Computed values

* 2H-AlN, Be<sub>Al</sub>-Ge<sub>Al</sub> pair, charge +1, spin 1/2, about C1 symmetry, nucleus: Al with 4 N at 1.86 to 1.90 Å, 1.89 Å from the atom with the most spin: DD-PBE0 on HSE06 geometries aluminum-27 nuclear quadrupole coupling eQV_zz/h 4.78 MHz, spin-up minus spin-down electron count in the atom's Voronoi cell -0.002 electrons
* alpha-Al<sub>2</sub>O<sub>3</sub>, N<sub>O</sub>-Zn<sub>Al</sub> pair, charge -1, spin 1/2, about C1 symmetry, nucleus: Al with 5 O at 1.89 to 1.95 Å and 1 N at 1.94 Å, 1.94 Å from the atom with the most spin: DD-PBE0 on HSE06 geometries aluminum-27 nuclear quadrupole coupling eQV_zz/h -5.42 MHz, spin-up minus spin-down electron count in the atom's Voronoi cell -0.001 electrons